| formula | space group | functional | remark | result |
|---|---|---|---|---|
| ordered Hf0.25Zr0.75O2 | P2/m, No. 10 | PBEsol | - | harmonic mean of the directional hole effective masses 1.979 mₑ; shear modulus (VRH average) 96.61 GPa; E_VRH 251.8 GPa; Voigt-Reuss-Hill Poisson ratio ν_VRH 0.303; polycrystalline longitudinal sound velocity 7.340 km s⁻¹ |
| Hg4Br5ClI2 | Fmm2, No. 42 | r2SCAN+D3(BJ) | doubtful | harmonic mean of the directional hole effective masses 0.785 mₑ |
| In2Ga2AlAs2Sb3 | Cm, No. 8 | r2SCAN+rVV10 | - | harmonic mean of the directional hole effective masses 0.091 mₑ; mixing energy relative to Ga4AlAs2Sb3 and In4AlAs2Sb3 in the Cm structure 3.824 meV per atom |
| Mg4Zn4Se3S5 | P1, No. 1 | HSE06 | - | harmonic mean of the directional hole effective masses 0.550 mₑ; shear modulus (VRH average) 24.00 GPa; E_VRH 63.76 GPa; maximum zone-centre vibrational frequency of the computational cell 355.1 cm-1; mixing energy relative to MgZnS2 and MgZnSe2 in the Pna21 structure 2.346 meV per atom; Voigt-Reuss-Hill Poisson ratio ν_VRH 0.328 |
| LiC2N3 | Cmcm, No. 63 | rVV10 | doubtful | harmonic mean of the directional hole effective masses 2.526 mₑ |
| Cu2HgSiS4 | Pc, No. 7 | PBEsol | - | harmonic mean of the directional hole effective masses 0.424 mₑ; shear modulus (VRH average) 29.87 GPa; E_VRH 79.95 GPa; Voigt-Reuss-Hill Poisson ratio ν_VRH 0.338; polycrystalline longitudinal sound velocity 4.781 km s⁻¹ |
| Pb2HfZrO6 | Imm2, No. 44 | TASK | - | harmonic mean of the directional hole effective masses 1.328 mₑ |
| Sr2BiInS5 | Cmc21, No. 36 | PBEsol | - | harmonic mean of the directional hole effective masses 0.667 mₑ; shear modulus (VRH average) 24.81 GPa; E_VRH 63.38 GPa; maximum zone-centre vibrational frequency of the computational cell 350.3 cm-1; Voigt-Reuss-Hill Poisson ratio ν_VRH 0.277; polycrystalline longitudinal sound velocity 4.015 km s⁻¹ |